Task: estimate the r2SCAN result for MnCu4Zn [C2/m].
Answer: Mn 3d orbital occupancy per atom 5.7, E_F-referenced center of mass of the occupied Mn 3d partial DOS -3.19 eV, Cu 3d orbital occupancy per atom 9.8, E_F-referenced center of mass of the occupied Cu 3d partial DOS -3.25 eV, Zn 3d orbital occupancy per atom 10 and E_F-referenced center of mass of the occupied Zn 3d partial DOS -7.66 eV